Simulation summary

LAK on r²SCAN geometries run on low-density amorphous InGaZnO₄ (5.53 g/cm³), Ga atom (bonded to 4 O; 3.00 Å from the defect) at an O vacancy holding two H (charge 0; as two H on metals; the missing O was bonded to 2 In and 2 Zn; nearest metals In at 2.0 Å, Zn at 2.2 Å, In at 2.3 Å, Zn at 2.5 Å and Zn at 3.5 Å) (remark: such values missed their lab check; a learned potential made the glass) finished: nuclear quadrupole coupling constant C_Q of ⁷¹Ga = 15.0 MHz
r²SCAN-D4/SMD//B3LYP-D4 run on aqueous cleavage of the Si-O bond of Si(OH)3-OAl(OH)3⁻ (a cluster model of a silicate of Al) by acid hydrolysis with H3O⁺, with 3 extra explicit water molecules and 1 M etchant, via an associative route (remark: this method missed its lab check; in ωB97M-V/SMD it lies below a neighboring minimum, so is no barrier from that side; includes the metal's uptake of water; the metal may hold too few waters; forms with a further bridge, which can be much lower, were left out) finished: free energy of TS1 (Si–O formation with H transfer) relative to the isolated reactants at 25 °C = 37.4 kJ/mol, Gibbs free energy of TS3 (Si-O bond cleavage and H transfer) relative to the separated reactants at 25 °C = 37.1 kJ/mol
PBEsol run on Al solute atom at the Σ9 (221) symmetric tilt grain boundary about the [11̄0] axis in body-centred cubic Mo, 0.89 nm² per solute atom (remark: only its sign in r2SCAN was checked against measurements) finished: change in ideal work of separation per segregant atom, Rice-Wang thermodynamic model, segregant at its most favourable site on either fracture surface (negative if embrittling) = -0.65 eV
harmonic transition-state theory on r²SCAN+rVV10//rev-vdW-DF2 run on the reaction Si2Cl6* → SiCl2SiCl3* + Cl* on Si-terminated hexagonal MoSi2(10-11) (remark: the same calculation in rev-vdW-DF2 missed its lab check on barriers) finished: log₁₀ of the forward rate constant kf (s⁻¹) at 200 °C = 4.4, log₁₀ of the forward rate constant kf (s⁻¹) at 300 °C = 5.8, log₁₀ of the forward rate constant kf (s⁻¹) at 400 °C = 6.7, lg(k_rev/s⁻¹) at 300 °C, site-normalised, unit coverages = -2.3, log10 of the probability of reaction per surface impingement from the gas at 300 °C = -6.7
RPBE on r²SCAN geometries run on Ru (space group P63/mmc), interstitial C at the coherent twin boundary on (10-11) (remark: not checked against measurements) finished: defect–fault interaction energy at the energetically preferred fault site, negative if attractive = -0.356 eV
HSE06 on r²SCAN geometries run on amorphous InZnO_x (In/Zn = 1/5), Zn atom (bonded to 5 O at 1.99 to 2.21 Å), defect-free, melt-quenched sample 1 (remark: such values missed their lab check; a learned potential made the glass; the sign means little, as η is near 1) finished: ⁶⁷Zn NQCC (C_Q) = -11.9 MHz
LDA run on monoclinic Hf₀.₅Zr₀.₅O₂, space group P21/c, doped with gadolinium (6.25% of cation sites) and containing 1.56% compensating oxygen vacancies, no applied stress, one SQS realization with cell contents Hf₁₅Zr₁₅Gd₂O₆₃ (remark: not checked against measurements) finished: short lattice constant of the pseudocubic cell = 5.107 angstrom, intermediate pseudo-cubic cell parameter = 5.168 angstrom, longest pseudocubic lattice parameter = 5.262 angstrom
RPBE//rev-vdW-DF2 run on reaction Ti(CH3CH(CH2)CH3)I3* + H* → TiI3* + CH3CH(CH3)CH3* on Al-terminated γ-TiAl(110) (remark: may include the slab's own magnetism; a lower path, on which other bonds change too, may exist) finished: transition-state energy relative to the separately adsorbed reactants = 1.39 eV
PBEsol run on column-ordered In-substituted AlN (8.33% of cations, whole columns along c) in the layered hexagonal structure with the buckling fixed at zero, no external stress, supercell composition Al₄₄In₄N₄₈ (remark: not checked against measurements) finished: relative energy with respect to the wurtzite phase = 254.4 meV per formula unit
HSE06 on r²SCAN geometries run on amorphous InGaO_x (In/Ga = 1/5), In atom (neighbours O at 2.06, 2.11, 2.15, 2.17 and 2.29 Å; nearest metal Ga at 3.15 Å; 2.58 Å from the defect) at an O vacancy (charge +1; the missing O was bonded to 1 In and 2 Ga; nearest metals Ga at 1.5 Å, Ga at 2.5 Å, In at 2.6 Å, In at 3.4 Å and Ga at 3.6 Å) (remark: a learned potential made the glass; this form is never the stable one in HSE06) finished: integrated s spin density within the atom's PAW sphere = 0.005 electrons, p component of the local spin magnetization in the PAW sphere = 0.003 electrons, spin-up minus spin-down d occupation in the atom's PAW sphere = 0.002 electrons
B2GP-PLYP-D3(BJ)//ωB97X-D3(BJ) run on gas-phase dissociative ionization e⁻ + PMe2(OtBu) → PMe(OtBu)⁺ + CH3 + 2 e⁻ (remark: not checked against measurements) finished: 0 K thermochemical threshold energy = 9.67 eV
HSE06 on r²SCAN+rVV10 geometries run on Al-doped polar orthorhombic HfO₂ (Pca2₁) with Al on 6.25% of cation sites, compensating vacancies on 1.56% of O sites, and the dopants filling adjacent cation planes normal to b in turn, no external stress, supercell composition Hf₃₀Al₂O₆₃ (remark: not checked against measurements) finished: calculated band gap (counting any defect levels) = 5.47 eV
ωB97M-V//ωB97X-D3(BJ) run on gas-phase Br-loss channel [BBr₂(SH)]⁺ → [BBr(SH)]⁺ + Br (remark: not checked against measurements) finished: ΔE of dissociation at 0 K = 1.16 eV
scalar-relativistic LDA run on isolated system of one neutral manganese atom and one neutral lutetium atom, lowest-energy state found, zero impact parameter, as a function of c.m. collision energy (remark: not checked against measurements) finished: minimum interatomic separation R_min in a collision at 1000 eV = 0.623 angstrom, minimum interatomic separation R_min in a collision at 3000 eV = 0.4514 angstrom
r2SCAN run on amorphous oxide with a metal composition of In:Ga:Zn = 1:3:2, O atom (bonded to 2 Ga and 2 Zn; 3.24 Å from the defect) at interstitial H (charge -1; as H on metal; nearest metals Zn at 1.9 Å, In at 1.9 Å, Ga at 2.6 Å, In at 2.8 Å and Zn at 2.8 Å) (remark: not checked against measurements; a learned potential made the glass; usually not the lowest form at this charge; includes a lasting rearrangement of the glass; without the cell's charged background, about 0.2 eV higher per unit of positive charge; with the core hole its sign may differ) finished: initial-state O 1s core-level shift (CLS) from the mean O binding energy in the defect-free film = 0.32 eV, change in the atom's initial-state O 1s binding energy on introducing the defect = 0.19 eV
r2SCAN run on N at the coincidence interface of W(001) with TiN(001), one solute atom per 0.80 nm², matched at 8:9 surface cells, rotated by 45°, TiN strained by -0.2% and -0.2% (remark: not checked against measurements; an idealized interface, with no sites tried inside the TiN) finished: E_seg,min (from a bulk W interstitial site, negative if bound) = -3.39 eV
LDA run on (In, Lu)-codoped w-AlN with In on 4.17% and Lu on 4.17% of cation sites, zero pressure, one Al₄₄In₂Lu₂N₄₈ SQS, single-domain state (remark: not checked against measurements) finished: elastic constant C11 = 367 GPa, elastic constant C12 = 143 GPa, elastic constant C13 = 117 GPa, elastic constant C33 = 340 GPa, elastic constant C44 = 107 GPa
LAK on r²SCAN geometries run on amorphous In-Ga-Zn oxide (In:Ga:Zn = 3:1:2), O atom (bonded to 2 Ga and 1 Zn; to 1 In and 2 Ga without the defect; 1.88 Å from the defect) at interstitial H (charge -1; as a hydroxyl; nearest metals Zn at 2.2 Å, In at 2.5 Å, In at 2.7 Å, Ga at 3.3 Å and Ga at 3.3 Å) (remark: such values missed their lab check; a learned potential made the glass; the structure isn't a minimum in HSE06; it may ionize in a larger cell; metals trap two of the electrons, and in HSE06 such forms are almost never as stable as charge +1; includes a lasting rearrangement of the glass) finished: C_Q (e²qQ/h) of ¹⁷O = 3.92 MHz
r²SCAN+rVV10 run on amorphous Al2O3 with 7.2 OH per nm², reaction Mo(cht)(CO)3 → Mo(cht)(CO)2* + CO (Mo(cht)(CO)3 = tricarbonyl(cycloheptatriene)molybdenum), 1.11 nm² cell (remark: not checked against measurements; one patch of a glass that a learned potential made; the slab has a lower form) finished: energy of the adsorbed products relative to the separated reactants = -0.30 eV, ΔE_rxn (separated reactants → separated products) = -0.01 eV, product desorption energy = 0.29 eV
HSE06 run on Mo-site P in free-standing 2H-MoTe₂ single layer finished: thermodynamically stable charge state with the Fermi level at mid-gap = 0.00 e, most positive stable charge state = 1 e, lowest stable charge state = -1 e
r²SCAN + Boltzmann transport with a constant mean free path run on MgGa (space group I4₁/a, No. 88), geometry optimized at the r²SCAN level (remark: not checked against measurements) finished: orbital contribution to the transverse MR ratio (3-axis avg., B·λ = 100 T·nm) = 3.5 %, orbital contribution to the transverse MR ratio (3-axis avg., B·λ = 1000 T·nm) = 64 %, three-axis-averaged longitudinal orbital magnetoresistance at Bλ = 100 T·nm = 2.2 %, three-axis-averaged longitudinal orbital magnetoresistance at Bλ = 1000 T·nm = 30 %
LC-ωPBE-D3(BJ)/SMD//B3LYP-D4 run on aqueous reaction H3PO4 + H9N3O2Si3 (SMILES O[Si]1(O)N[SiH2]N[SiH2]N1) → Si(OH)2(OP(O)(OH)2)(NHSiH2NHSiH2NH2), 1 mol dm⁻³ in pure water, undissociated forms, no explicit solvent (remark: checked against only a few measurements) finished: ΔG of reaction (25 °C) = -63.8 kJ/mol
B2GP-PLYP-D3(BJ)//ωB97X-D3(BJ) run on gas-phase reaction e + H₂O → OH + H⁺ + 2e (remark: not checked against measurements) finished: 0 K thermochemical threshold energy = 18.50 eV
HSE06 run on wurtzite-structure Al₀.₇₅Sc₀.₂₅N with 2.08% of its cation sites occupied by B, no applied stress, one SQS realization with cell contents Al₃₅Sc₁₂BN₄₈ finished: static dielectric tensor component ε11 = ε22 at constant strain (3 ∥ c) = 9.08, static dielectric tensor component ε33 at fixed strain = 12.10